{"compound": "one Na atom on free-standing monolayer 1H-MoS2 with two S vacancies, one in each face and as close as they can be", "method": "r²SCAN+rVV10", "remark": "not checked against measurements", "barrier to cross the sheet from its landing position [eV]": 6.37}
{"compound": "one Si atom on free-standing graphene with a divacancy", "method": "HSE06-D3(BJ) on r²SCAN+rVV10 geometries", "remark": "r2SCAN+rVV10 missed the one such barrier measured; a trap on the path costs more to leave; only between two bound sites, not for getting free; partly strain, at r2SCAN+rVV10's lattice constant", "Ea for sheet penetration from the landing site [eV]": 0.40}
{"compound": "single Sn atom on freestanding monolayer 1H-MoS2 with a top-and-bottom S pair both substituted by O", "method": "rev-vdW-DF2 on r²SCAN+rVV10 geometries", "remark": "not checked against measurements; assumes that the spin changes freely", "barrier to cross the sheet from its landing position [eV]": 5.44}
{"compound": "one Au atom on free-standing monolayer GaSe with one Se vacancy in the upper face", "method": "rev-vdW-DF2 on r²SCAN+rVV10 geometries", "remark": "not checked against measurements; the highest hop lies on one face, not in the crossing", "ΔE‡ for downward passage through the sheet, relative to the landing site on the upper face [eV]": 2.50, "activation energy for passing through the sheet from below, starting from the landing site [eV]": 0.32}